The Mössbauer signal from 119Sn nuclei in half-Heusler MnPtSn in F-43m was studied in DFT (r2SCAN), where its Sn isomer shift relative to CaSnO3 or SnO2 equals 1.61 mm/s and its tin quadrupole splitting Δ equals 0.00 mm/s.